Computed values

pristine (111) facet of Ni, ordered monolayer of the phosphonic acid C10H6F17O3P (R-PO(OH)2 → RPO3H* + ½ H2, R = 1H,1H,2H,2H-perfluorodecyl), coverage 2.4 molecules nm⁻², 1 per surface cell by rev-vdW-DF2 → number of tail bonds in the gauche conformation 0 per cell, number of adsorbate–surface bonds averaged over the molecules 2 per molecule, mean O_ads–Ni_surf bond length 1.97 Å
pristine (100) facet of Cu, ordered monolayer of the phosphonic acid C6H6F9O3P (R-PO(OH)2 → RPO3H* + ½ H2, R = 1H,1H,2H,2H-perfluorohexyl), coverage 2.25 molecules nm⁻², 1 per surface cell by rev-vdW-DF2 → number of tail bonds in the gauche conformation 0 per cell, number of adsorbate–surface bonds averaged over the molecules 4 per molecule, mean O_ads–Cu_surf bond length 2.15 Å
clean NiAl(110) surface, ordered monolayer of the carboxylic acid C13H23F3O2 (R-COOH → RCOO* + ½ H2, R = 12,12,12-trifluorododecyl), coverage 3.46 molecules nm⁻², 2 per surface cell by rev-vdW-DF2 → number of tail bonds in the gauche conformation 0 per cell, number of adsorbate–surface bonds averaged over the molecules 2 per molecule, mean O_ads–Al_surf bond length 1.90 Å
bare rutile TiO2(110), ordered monolayer of the alcohol C18H38O (R-OH → RO* + H*, R = octadecyl, H* on a surface anion), 5.23 molecules per nm², 2 per cell by rev-vdW-DF2 (remark: sensitive to the slab's thickness; not every molecule is bonded to the surface; protons moved, so the layer isn't quite the equation's product) → number of tail bonds in the gauche conformation 0 per cell, number of adsorbate–surface bonds averaged over the molecules 0.5 per molecule, molecule–substrate bond length d(O–Ti) 1.85 Å